{"compound": "electron-induced dipolar dissociation of gaseous WOF2 into O⁻ and WF2⁺", "method": "r2SCAN-D4//ωB97X-D3(BJ)", "remark": "not checked against measurements", "thermochemical onset at 0 K [eV]": 14.55}